Simulation summary

the aqueous cleavage of the Sn-O bond of Sn(OH)2F-OSn(OH)3 (a cluster model of SnO2) by HF, 3 further explicit waters, etchant at 1 mol/L, a path on which the metal first binds the new group; LC-ωPBE-D3(BJ)/SMD//B3LYP-D4 (remark: this method missed its lab check; no saddle was found, so a constrained structure stands in for it; includes the metal's uptake of water; the metal may hold too few waters; forms with a further bridge, which can be much lower, were left out); Gibbs free energy change ΔG on going from the separated reactants to the second TS (Sn–O scission) at 25 °C -54.2 kJ/mol
aq. HO2⁻ oxidation of SiF3-SiH3 (Si-Si bond, Si cluster model), with 3 extra water molecules treated explicitly, 1 mol L⁻¹ etchant, oxidation via a multistep mechanism; ωB97M-V/SMD//B3LYP-D4 (remark: this method missed its lab check; in ωB97M-V/SMD it lies below a neighboring minimum, so is no barrier from that side); free energy at 25 °C of the second activated complex (2 hydrogen transfers) relative to the sum of the individual reactant free energies 7.9 kJ/mol; ΔG‡ of TS4 (Si–O bond scission) measured from the separated reactants at 25 °C -37.9 kJ/mol
aqueous cleavage of the Si-C bond of Si(CH2SiH3)(OH)2-CH2SiH3 (a cluster model of SiC or SiCO) by water (helped by H2PO4⁻), dissociative route in 1 M etchant with 3 extra explicit solvent waters; ωB97M-V/C-PCM//B3LYP-D4 (remark: this method missed its lab check; no saddle was found, so a constrained structure stands in for it); G_rel of TS2 (Si–O forming, 3 × H transfer, 25 °C, zero at isolated reactants) 114.0 kJ/mol
ring opening of Si(OH)2O(SiH2O)2 (a cluster model for strained SiO2) by HF in water at the Si–O bond of Si(OH)2-O, explicit solvation by 3 further H2O, 1 mol dm⁻³ etchant, by an associative mechanism; ωB97M-V/SMD//B3LYP-D4 (remark: this method missed its lab check; in ωB97M-V/SMD it lies below a neighboring minimum, so is no barrier from that side); free energy of the second transition state (Si–O bond breaking and hydrogen transfer) with respect to the isolated reactants at 25 °C 45.8 kJ/mol
oxidation of the Ge–Si bond in the SiGe cluster model GeH(SiH3)2-SiH3 by HO2⁻ in water, with 3 extra water molecules treated explicitly, 1 mol L⁻¹ etchant, oxidation via a multistep mechanism; ωB97M-V/C-PCM//B3LYP-D4 (remark: this method missed its lab check; no saddle was found, so a constrained structure stands in for it); Gibbs free energy change ΔG on going from the separated reactants to the second TS (Ge–Si scission) at 25 °C 1.0 kJ/mol
Si etch reaction in which OH⁻(aq) accompanied by N(CH3)4⁺(aq) cleaves the Si-Si bond of the model cluster Si(SiH3)(OH)2-SiH3, 3 more waters included explicitly, 1 mol dm⁻³ etchant with its components already associated, proceeds associatively; ωB97M-V/SMD//B3LYP-D4 (remark: this method missed its lab check; in ωB97M-V/SMD it lies below a neighboring minimum, so is no barrier from that side); ΔG_TS2 (Si-Si breaking, T = 25 °C, relative to the free reactants) -3.6 kJ/mol
Si–Cl bond cleavage by F⁻ in SiH(SiH3)2–Cl (a cluster model of halogen-etched silicon) in aqueous solution, explicit solvation by 3 further H2O, 1 mol dm⁻³ etchant, by an associative mechanism; LC-ωPBE-D3(BJ)/SMD//B3LYP-D4 (remark: this method missed its lab check; no saddle was found, so a constrained structure stands in for it); Gibbs free energy change ΔG on going from the separated reactants to the second TS (Si–Cl scission) at 25 °C 12.4 kJ/mol
Si–Ge bond cleavage in Si(GeH3)3-GeH3 (a cluster model of SiGe) by HF in aqueous solution, explicit solvation by 3 further H2O, 1 mol dm⁻³ etchant, by an associative mechanism; ωB97M-V/C-PCM//B3LYP-D4 (remark: this method missed its lab check; no saddle was found, so a constrained structure stands in for it); Gibbs free energy change ΔG on going from the separated reactants to the second TS (Si–Ge scission) at 25 °C 143.8 kJ/mol
aqueous cleavage of the B-O bond of B(OH)2-OPO(OH)2 (a cluster model of borophosphosilicate glass) by OH⁻, explicit solvation by 3 further H2O, 1 mol dm⁻³ etchant, by an associative mechanism; r2SCAN-D4/SMD//B3LYP-D4 (remark: this method missed its lab check; in ωB97M-V/SMD it lies below a neighboring minimum, so is no barrier from that side); Gibbs free energy of the second transition state (H transfer) relative to the separated reactants at 25 °C -81.8 kJ/mol
the aqueous cleavage of the Si-N bond of Si(NHSiH3)2(NH2)-NH2 (a cluster model of silicon nitride) by HF with H3O⁺, 3 further explicit waters, etchant at 1 mol/L, its parts already together, associative path; DLPNO-CCSD(T)/CBS//B3LYP-D4 plus ωB97M-V/SMD solvation (remark: this method missed its lab check; in ωB97M-V/SMD it lies below a neighboring minimum, so is no barrier from that side); free energy at 25 °C of the second activated complex (2 hydrogen transfers) relative to the sum of the individual reactant free energies -57.7 kJ/mol
aqueous-phase scission of the silicon–oxygen bond in Si(OSiH3)3-OSiH3 (a molecular model for SiO2) by the HF2⁻ ion, explicit solvation by 3 further H2O, 1 mol dm⁻³ etchant, by an associative mechanism; PBE0-D3(BJ)/SMD//B3LYP-D4 (remark: this method missed its lab check; the vibrations don't confirm a saddle); Gibbs free energy of the second transition state (H transfer) relative to the separated reactants at 25 °C 53.0 kJ/mol
the aqueous cleavage of the Si-Si bond of SiH2(OH)-Si(GeH3)3 (a cluster model of SiGe) by F⁻, 3 further explicit waters, etchant at 1 mol/L, associative path; LC-ωPBE-D3(BJ)/SMD//B3LYP-D4 (remark: this method missed its lab check; in ωB97M-V/SMD it lies below a neighboring minimum, so is no barrier from that side); ΔG_TS2 (Si-Si breaking, T = 25 °C, relative to the free reactants) 59.1 kJ/mol
aqueous cleavage of the Si-Sb bond of SiH2(OH)-SbH2 (a cluster model of antimony-doped silicon) by HF2⁻, explicit solvation by 3 further H2O, 1 mol dm⁻³ etchant, by an associative mechanism; PBE0-D3(BJ)/SMD//B3LYP-D4 (remark: this method missed its lab check; in ωB97M-V/SMD it lies below a neighboring minimum, so is no barrier from that side); free energy of the second transition state (Si–Sb bond breaking and hydrogen transfer) with respect to the isolated reactants at 25 °C 32.7 kJ/mol
Si–Ge bond-breaking reaction of the SiGe model cluster SiH2(GeH3)-GeH3 with HF and AcOH in water, 3 more waters included explicitly, 1 mol dm⁻³ etchant with its components already associated, proceeds associatively; PBE0-D3(BJ)/SMD//B3LYP-D4 (remark: this method missed its lab check; in ωB97M-V/SMD it lies below a neighboring minimum, so is no barrier from that side); Gibbs free energy change ΔG on going from the separated reactants to the second TS (Si–Ge scission) at 25 °C 98.6 kJ/mol; free energy of the H-transfer transition state TS3 relative to the isolated reactants at 25 °C 85.9 kJ/mol
aqueous cleavage of the B-O bond of [B(OH)F2-OSiH3]⁻ (a cluster model of borosilicate glass) by HF, dissociative route in 1 M etchant with 3 extra explicit solvent waters; r2SCAN-D4/SMD//B3LYP-D4 (remark: this method missed its lab check; no saddle was found, so a constrained structure stands in for it); ΔG of TS2 vs. separated reactants (B–F formation, 25 °C) 65.1 kJ/mol
breaking of the silicon-silicon bond in SiH(OH)2-SiH3 (a molecular model of silicon) by liquid water, neat H₂O, direct path not via an adduct, 3 added explicit H₂O; PBE0-D3(BJ)/SMD//B3LYP-D4 (remark: this method missed its lab check; in ωB97M-V/SMD it lies below a neighboring minimum, so is no barrier from that side); free energy at 25 °C of the second activated complex (2 hydrogen transfers) relative to the sum of the individual reactant free energies 57.5 kJ/mol
the aqueous cleavage of the Sn-O bond of Sn(CH3)(OH)2-OSn(OH)2CH3 (a cluster model of a tin-oxo resist) by HBr, 3 further explicit waters, etchant at 1 mol/L, its parts already together, a path on which the metal first binds the new group; ωB97M-V/C-PCM//B3LYP-D4 (remark: this method missed its lab check; no saddle was found, so a constrained structure stands in for it; includes the metal's uptake of water; the metal may hold too few waters; forms with a further bridge, which can be much lower, were left out); Gibbs free energy change ΔG on going from the separated reactants to the second TS (Sn–O scission) at 25 °C -25.8 kJ/mol
the aqueous cleavage of the Si-O bond of Si(OH)F2-OSiH3 (a cluster model of SiO2) by F⁻, 2 further explicit waters, etchant at 1 mol/L, associative path; PBE0-D3(BJ)/SMD//B3LYP-D4 (remark: this method missed its lab check; in ωB97M-V/SMD it lies below a neighboring minimum, so is no barrier from that side); ΔG of TS2 vs. separated reactants (Si–O formation, 25 °C) 12.4 kJ/mol
aqueous cleavage of the Si-O bond of Si(OH)-O at a corner of the cage Si4O6, whose other corners bear H (a cluster model of SiO2) by HF, explicit solvation by 3 further H2O, 1 mol dm⁻³ etchant, by an associative mechanism; PBE0-D3(BJ)/SMD//B3LYP-D4 (remark: this method missed its lab check; in ωB97M-V/SMD it lies below a neighboring minimum, so is no barrier from that side); free energy of the second transition state (Si–O bond breaking and hydrogen transfer) with respect to the isolated reactants at 25 °C 22.5 kJ/mol
water-induced Ge–Ge bond scission in the Ge(GeH3)F2-GeH3 cluster model of germanium in aqueous solution, neat H₂O, direct path not via an adduct, 3 added explicit H₂O; r2SCAN-D4/SMD//B3LYP-D4 (remark: this method missed its lab check; in ωB97M-V/SMD it lies below a neighboring minimum, so is no barrier from that side); Gibbs free energy of the second transition state (H transfer) relative to the separated reactants at 25 °C 113.9 kJ/mol
Ge–O bond cleavage in Ge(OH)3-OGeH3 (a cluster model of GeO2) by HF in aqueous solution, explicit solvation by 3 further H2O, 1 mol dm⁻³ etchant, by an associative mechanism; ωB97M-V/C-PCM//B3LYP-D4 (remark: this method missed its lab check; in ωB97M-V/SMD it lies below a neighboring minimum, so is no barrier from that side); Gibbs free energy of the second transition state (H transfer) relative to the separated reactants at 25 °C 8.6 kJ/mol
Ge–Si bond cleavage in Ge(SiH3)(OH)2-SiH3 (a cluster model of SiGe) by HCl in aqueous solution, explicit solvation by 3 extra waters, 1 molar etchant in preassociated form, direct channel, not via an adduct; ωB97M-V/C-PCM//B3LYP-D4 (remark: this method missed its lab check; in ωB97M-V/SMD it lies below a neighboring minimum, so is no barrier from that side); free energy at 25 °C of the second activated complex (2 hydrogen transfers) relative to the sum of the individual reactant free energies 134.8 kJ/mol
the aqueous cleavage of the Zr-N bond of Zr(OH)3-NHZr(OH)3 (a cluster model of the oxidised surface of a nitride of Zr) by H3PO4, 3 further explicit waters, etchant at 1 mol/L, a path on which the metal first binds the new group; ωB97M-V/C-PCM//B3LYP-D4 (remark: this method missed its lab check; no saddle was found, so a constrained structure stands in for it; includes the metal's uptake of water; the metal may hold too few waters; forms with a further bridge, which can be much lower, were left out); Gibbs free energy change ΔG on going from the separated reactants to the second TS (Zr–N scission) at 25 °C -157.4 kJ/mol
the aqueous cleavage of the Si-N bond of Si(NH2)3-N(SiH3)2 (a cluster model of silicon nitride) by H2SO4, 3 further explicit waters, etchant at 1 mol/L, its parts already together, associative path; LC-ωPBE-D3(BJ)/SMD//B3LYP-D4 (remark: this method missed its lab check; in ωB97M-V/SMD it lies below a neighboring minimum, so is no barrier from that side); Gibbs free energy of the second transition state (H transfer) relative to the separated reactants at 25 °C -57.8 kJ/mol